Computed values

crystal; symmetry; system; theory; remark; result
monoclinic Ga2Al5N7(0 0 1) slab; C2/m, #12; 12.8 Å thin film; SCAN+rVV10; doubtful: it includes the strain energy of another functional's geometry; surface energy 1.93 J/m2
MnAl (manganese aluminum); -; (100) thin film, slab thickness of about 8 Å, indexed in the ordered cell, Al atoms nearest the surface replaced with Sn; MS-PBEl; -; work function 4.23 eV
orthorhombic SrCu3O4; Cmmm, #65; neutral vacant Sr site (Va_Sr), 32-atom supercell; BEEF-vdW; doubtful: the moment doesn't fit the electron count, so bands are partly filled on this k-mesh; "net spin moment of the cell 1.738 μB; largest spin moment on one atom 0.312 μB"
NaYSSe; R3m; -; r2SCAN+D3(BJ)-ATM; -; volume 23.7 Å³/atom
monoclinic Zr8N3O2(1 1 0) slab; C2/m, #12; 5.5 Å thin film; r2SCAN+D3(BJ)-ATM; -; surface energy 2.08 J/m2
rhombohedral CaSnN2; R-3m, #166; -; r²SCAN; -; "shear modulus (Hill average) 103.2 GPa; Young's modulus (Hill average) 254.1 GPa; elastic constant C11 311.9 GPa; elastic constant C12 100.1 GPa; elastic constant C13 72.04 GPa; elastic constant C33 308.6 GPa"
Ni5GeAs2; -; (001) film, about 11 Å thick (on the ordered crystal's own axes), with P for the outermost As; OFR2; -; work function 5.16 eV
tetragonal TiRh2Si(1 0 0) slab; I4/mmm, #139; 7.8 Å thin film; PBEsol; -; calculated band gap 0.00 eV
Cd4SnS5; I4/mmm; neutral Cd vacancy (site 1 of 2), 50-atom cell, from the pure elements; r²SCAN; -; formation energy 0.64 eV
In4BiTe2; I41/amd; -; r²SCAN; -; "lattice constant a 9.785 Å; lattice constant c 9.641 Å"
åkermanite (dicalcium magnesium disilicate); -; Cu replacing Mg (Cu_Mg), substituted fraction x = 1/4; r²SCAN; -; substitution energy 5.07 eV
ilmenite nickel titanium oxide; R-3, #148; Mg replacing Ti (Mg_Ti), substituted fraction x = 1/8; PBEsol; -; "net spin moment of the cell 14 μB; largest spin moment on one atom 1.465 μB"
monoclinic Li3OsO4(0 1 0) slab; C2/m, #12; 5.8 Å thin film; r²SCAN; not the ground state; "mean distance to the nearest neighbour 1.887 Å; distance between the film's outermost nuclei 6.633 Å; shortest distance between two atoms 1.736 Å"
rhombohedral Hf2Nb2TiC5; R3m, #160; neutral vacant Nb site (Va_Nb) (site 1 of 2), 40-atom supercell; r²SCAN; -; "mean outward shift of the defect site's first shell of neighbours 0.071 Å; largest shift of a host atom 0.083 Å"
monoclinic Sc2InN3(0 1 0) slab; C2/c, #15; 14.4 Å thin film; GAM; -; electron affinity 3.58 eV
orthorhombic HfRuSi(1 0 0) slab; Pnma, #62; 6.4 Å thin film; PBEsol; -; surface energy 2.84 J/m2
orthorhombic Na2PtS2(0 1 0) slab; Immm, #71; 13.2 Å thin film; HISS+SOC; doubtful: it includes the strain energy of another functional's geometry; surface energy 0.44 J/m2
tetragonal CuCo2Te4; I41/amd, #141; neutral antisite Te on the Cu sublattice (Te_Cu), 28-atom supercell; PBEsol; -; density of states within about 0.4 eV of the Fermi level 0.506 states/eV per atom
monoclinic In3GaAl4N8; Pm, #6; neutral vacant Al site (Va_Al) (site 3 of 4), 32-atom supercell; MS-PBEl; -; "net spin moment of the cell 3 μB; largest spin moment on one atom 0.537 μB"
hexagonal Sr4Zn3F14; P-62m, #189; O replacing F (O_F) (site 4 of 4), substituted fraction x = 1/28; HSE06; -; "calculated widest gap near the Fermi level 4.835 eV; net spin moment of the cell 1 μB; largest spin moment on one atom 0.529 μB"
tetragonal Mg3Sc4Rh; P4/mmm, #123; -; HSE06; doubtful; magnetic moment 0.02 μB/atom
RbCdIrCl6; P312; (11-20) surface, 6.5 Å film; HSE06; -; surface energy 0.31 J/m2
monoclinic Y2Rh2In; C2/m, #12; La replacing Y (La_Y), substituted fraction x = 1/12; AM05; doubtful: it includes the strain energy of another functional's geometry; substitution energy 0.35 eV
cubic LaPt4Zn; F-43m, #216; Ag replacing Pt (Ag_Pt), substituted fraction x = 1/16; MACE-MPA-0 (machine-learned potential); -; substitution energy 0.85 eV
NbSiSe; P4/nmm; -; rMGGAC; -; density of states within about 0.4 eV of the Fermi level 0.381 states/eV per atom
HfRhNiZn; I-4m2; (100) surface, 6.0 Å film; AM05; doubtful: it includes the strain energy of another functional's geometry; surface energy 2.38 J/m2
monoclinic Mg2Pd5Au5; C2/m, #12; neutral antisite Pd on the Mg sublattice (Pd_Mg), 36-atom supercell; r²SCAN; -; density of states within about 0.4 eV of the Fermi level 0.394 states/eV per atom
triclinic MnCr2Se4; P-1, #2; neutral native Se interstitial (Se_i), 28-atom supercell; HSE06; -; "calculated widest gap near the Fermi level 0.505 eV; calculated gap between filled and empty levels 0.505 eV; net spin moment of the cell 0.000 μB; largest spin moment on one atom 4.376 μB"
monoclinic Y2ZnSn(0 1 0) slab; P21/m, #11; 8.4 Å thin film; HSE06; -; work function 3.20 eV
tetragonal VGeO4(1 1 0) slab; I41md, #109; 6.6 Å thin film; WC; -; ionization potential 5.53 eV
orthorhombic Rh3Ni(1 1 0) slab; Pmmm, #47; 6.5 Å thin film; PBEsol; -; magnetic moment 0.20 μB/atom
Pd2Al; I4/mmm; (110) surface, 14.5 Å film; PBEsol; -; work function 4.79 eV